## amorphous SiO2 surface bearing 4.1 OH groups per nm², reaction O-H* + SiPh(OMe)3 → O-Si(OMe)3* + C6H6 (first ligand exchange), 1.45 nm² cell
r2SCAN+rVV10 results
remark: this method missed its lab check on barriers; one patch of a glass that a learned potential made
barrier height referenced to the adsorbed state: 1.70 eV
ETS − E(separated reactants): 0.24 eV
activation energy of the reverse reaction starting from the adsorbed products: 2.49 eV
overall activation energy, largest rise from any state to a later one, with desorption included: 1.70 eV